First-principles data

Compound & Space group & Method & Remark & DD-r²SCANH direct–fundamental gap difference E$_{g}$,dir − E$_{g}$ [eV] \\
\hline
takedaite (tricalcium diborate) & - & DD-r2SCANH & - & 0.02 \\
Cs2ZnSn & Cmcm & DD-r2SCANH with spin-orbit coupling & - & 0.00 \\
rhombohedral Ba$_{3}$Sm$_{4}$O$_{9}$ & R3 & DD-r2SCANH & 4f levels left out & 0.03 \\
monoclinic Li$_{2}$MgCdHfO$_{5}$ & C2 & DD-r2SCANH with spin-orbit coupling & - & 0.00 \\
Na11BiSn4O16 & P2 & DD-r2SCANH with spin-orbit coupling & - & 0.11 \\
Ba3Sb2 & Pnma & DD-r2SCANH with spin-orbit coupling & - & 0.00 \\
orthorhombic aluminium phosphate (AlPO$_{4}$) & Cmmm & DD-r2SCANH & - & 0.00 \\
monoclinic CuMgCdInSe$_{4}$ & Pc & DD-r2SCANH with spin-orbit coupling & - & 0.00 \\
orthorhombic NaLiPdSe$_{2}$ & Cmc2$_{1}$ & DD-r2SCANH with spin-orbit coupling & - & 0.57 \\
SrO & P63/mmc & DD-r2SCANH with spin-orbit coupling & - & 0.00 \\
BaZr(BO3)2 & R-3c & DD-r2SCANH with spin-orbit coupling & - & 0.00 \\
orthorhombic ordered Hg$_{0.5}$Zn$_{0.5}$F$_{2}$ & Cmc2$_{1}$ & DD-r2SCANH with spin-orbit coupling & - & 0.00 \\
tetragonal BaMgTiTe$_{4}$ & I$\bar{4}$ & DD-r2SCANH with spin-orbit coupling & - & 0.00 \\
rhombohedral NaAgF$_{2}$ & R$\bar{3}$m & DD-r2SCANH with spin-orbit coupling & - & 0.37 \\
double perovskite Ba$_{2}$MgMoO$_{6}$ & - & DD-r2SCANH with spin-orbit coupling & - & 0.06 \\
tetragonal barium acetylide (BaC$_{2}$) & I$\bar{4}$m2 & DD-r2SCANH with spin-orbit coupling & - & 0.05 \\